Calculated properties

β-gallium oxide in C2/m, calcium–aluminum defect pair (Ca_{Ga}–Al_{Ga}), charge 0, spin 1/2, on the Ga site with 6 O at a mean 2.00 Å and the Ga site with 6 O at a mean 2.00 Å, about C1 symmetry, nucleus: Ga with 4 O at 1.79 to 1.88 Å, 3.37 Å from the atom with the most spin
functional: DD-PBE0 on HSE06 geometries
quadrupole coupling eQVzz/h of ⁶⁹Ga: 23.4 MHz
net spin on the atom (in its Voronoi cell): -0.002 electrons

hexagonal gallium nitride, phosphorus–calcium defect pair (P_{N}–Ca_{Ga}), charge 0, spin 1/2, about C3v symmetry, nucleus: Ga with 4 N at 1.96 to 1.97 Å, 3.06 Å from the atom with the most spin
functional: DD-PBE0 on HSE06 geometries
quadrupole coupling eQVzz/h of ⁶⁹Ga: 1.08 MHz
net spin on the atom (in its Voronoi cell): 0.001 electrons